## Ni2SrP4 (Fddd), r2SCAN structure, axes a < b < c
LAK results
average Fermi velocity: 3.99 ×10⁵ m/s

## PdZr2H2 (I4/mmm), r2SCAN structure
r²SCAN+SOC results
average Fermi velocity: 4.47 ×10⁵ m/s

## ilmenite BiAgO3, r2SCAN structure
LAK results
remark: its Fermi surface is small, so slight doping could change this greatly
average Fermi velocity: 2.58 ×10⁵ m/s

## Rh, r2SCAN structure
PBEsol results
average Fermi velocity: 6.71 ×10⁵ m/s

## MoB (I41/amd), r2SCAN structure
r²SCAN results
average Fermi velocity: 6.56 ×10⁵ m/s

## LiPt (P-6m2), r2SCAN structure
LAK results
average Fermi velocity: 9.90 ×10⁵ m/s

## Zr5Ge3 (P6_3/mcm), r2SCAN structure
PBEsol results
average Fermi velocity: 3.75 ×10⁵ m/s

## Zn5Sr (P6/mmm), r2SCAN structure
PBEsol results
average Fermi velocity: 8.82 ×10⁵ m/s

## Ni2LiP2 (I4/mmm), r2SCAN structure
r²SCAN results
average Fermi velocity: 4.69 ×10⁵ m/s

## Zr6PtSb2 (P-62m), r2SCAN structure
HSE06 results
average Fermi velocity: 4.68 ×10⁵ m/s

## BaNiO3-type TiBaSe3, r2SCAN structure
PBEsol results
remark: without dispersion, so weakly bound layers or chains may lie too far apart
average Fermi velocity: 3.55 ×10⁵ m/s

## Bi5HfLa3 (P6_3/mcm), r2SCAN structure
HSE06 results
remark: without dispersion, so weakly bound layers or chains may lie too far apart
average Fermi velocity: 8.38 ×10⁵ m/s

## ScAu4 (I4/m), r2SCAN structure
LAK results
average Fermi velocity: 7.79 ×10⁵ m/s

## Ag3BO3 (R32), r2SCAN structure
HSE06 results
remark: its Fermi surface is small, so slight doping could change this greatly; the lattice has imaginary phonons at 295 K in one or more functionals
average Fermi velocity: 3.57 ×10⁵ m/s

## CdI2-type IrTe2, r2SCAN structure
r²SCAN results
remark: without dispersion, so weakly bound layers or chains may lie too far apart
average Fermi velocity: 6.45 ×10⁵ m/s

## ReTi (Pm-3m), r2SCAN structure
HSE06 results
average Fermi velocity: 8.39 ×10⁵ m/s